First-principles data

Formula & Space group & Case & Theory & Remark & Result \\
\hline
monoclinic Co$_{4}$Ni$_{8}$Pt & #12 & - & PBEsol+DMFT & - & maximum long-time d-shell magnetic moment in the paramagnetic phase 1.326 Bohr magnetons; largest instantaneous d-shell moment m$_{inst}$ 1.775 Bohr magnetons; quasiparticle mass enhancement 2.819 \\
(100) orthorhombic Ag$_{3}$BrI$_{2}$ surface & #44 & 11.3 Å thick film & DFT (PBEsol) & - & ionization potential (IP) 5.77 eV \\
tetragonal Al$_{3}$CuNi$_{4}$ & #123 & - & r2SCAN meta-GGA & - & DOS within ~0.2 eV of E$_{F}$ 0.457 states/eV per atom \\
tetragonal AgAl$_{2}$Co & #119 & - & r2SCAN+rVV10 & - & atomic volume 13.6 Å3/atom \\
tetragonal CsH$_{4}$KPd & #119 & neutral vacant H site, 56-site supercell & HSE06 hybrid DFT & - & average displacement of first-nearest-neighbor atoms away from the defect site -0.043 angstrom; maximum atomic displacement in the host lattice 0.309 angstrom \\
tetragonal As$_{3}$Ca$_{2}$CuPd$_{4}$ & #115 & neutral vacant Pd site (site 1 of 3), pure-element reservoirs, 30-atom supercell & MACE-MPA-0 (machine-learned potential) & - & formation enthalpy 1.07 eV \\
monoclinic Al$_{2}$CaSi$_{2}$Y & #12 & - & DFT-LDA & - & DOS within ~0.4 eV of E$_{F}$ 0.406 states/eV per atom \\
orthorhombic Al$_{5}$Co$_{2}$Ni$_{2}$Ru & #38 & - & r2SCAN meta-GGA & - & net magnetic moment μ 0.15 μB/atom \\
AuInCr4S8 & F-43m & neutral Au-on-Cr antisite, 28-atom cell & r2SCAN meta-GGA & - & average displacement of first-nearest-neighbor atoms away from the defect site 0.117 angstrom; maximum atomic displacement in the host lattice 0.172 angstrom \\
IrGeSe & P-1 & Te substituting for Se, 1 in 12 & PBE0-1/3+SOC & - & calculated maximum gap around the Fermi energy 2.498 eV; calculated energy of the lowest unoccupied state relative to the highest occupied state 2.498 eV \\
In$_{2}$PSb & - & thin (110)-oriented layer, ~9 Å thick, outermost P replaced by As & HISS & - & calculated band gap 1.66 eV \\
Ta2NbSi3C6 & P3m1 & - & DFT-LDA & - & DOS within ~0.4 eV of E$_{F}$ 0.225 states/eV per atom \\
(101) tetragonal Ga$_{4}$ScTi$_{2}$ surface & #139 & 4.2 Å thick film & r2SCAN meta-GGA & - & mean NN distance 2.634 angstrom; slab thickness between the outermost nuclei 2.300 angstrom; shortest interatomic contact 2.553 angstrom \\
(001) tetragonal AlCuV surface & #129 & 8.4 Å thick film & HSE06 hybrid DFT & doubtful: it includes the strain energy of another functional's geometry & surface energy per unit area 1.65 J/m2 \\
double perovskite MnNiO$_{6}$Sc$_{2}$ & - & - & DFT (PBEsol) & not the ground state & net magnetic moment μ 0.50 μB/atom \\
tetragonal InY$_{2}$Zn & #123 & - & DFT-LDA & - & DOS within ~0.2 eV of E$_{F}$ 0.761 states/eV per atom; average Fermi velocity 3.154 10⁵ m/s \\